First-principles data

When the etch step (*Si)SiF3 + H2O(g) → *SiH + SiF3(OH)(g) (H2O breaking the last Si-Si back bond; once the site has reacted with 2 HF) on (2×1)-reconstructed Si(100) carrying one H on every dimer atom (1.18 nm² surface cell) is calculated with ωB97M-V//r2SCAN+rVV10 with a CCSD(T) cluster correction (remark: not checked against measurements), the E_ads of the reactant prior to reaction (more negative = stronger binding) is -0.27 eV, the ΔE (separated reactants → separated products) is -1.17 eV, the energy of reaction from the isolated reactants to the adsorbed products, without desorption is -1.54 eV and the ΔE_des of the gaseous product is 0.36 eV.

When the reaction O-Ta(NMe2)4* + H2O → O-Ta(NMe2)3(OH)* + HNMe2 (co-reactant's ligand exchange; following O-H* + Ta(NMe2)5 → O-Ta(NMe2)4* + HNMe2; the grafted Ta is bonded to one O of the surface) on hydroxylated α-cristobalite SiO₂(101) with 4.9 single silanols per nm² (1.63 nm² surface cell) is calculated with rev-vdW-DF2//r2SCAN+rVV10 (remark: not checked against measurements), the adsorption energy before reaction, E(adsorbed) − E(separated) is -0.63 eV, the energy of the separated products relative to the separated reactants is -0.39 eV, the E_rxn at the most stable site found (separated products vs. separated reactants) is -0.64 eV, the energy of reaction from isolated reactants to adsorbed products, before any product desorbs is -1.31 eV and the energy of desorption of the gaseous product is 0.92 eV.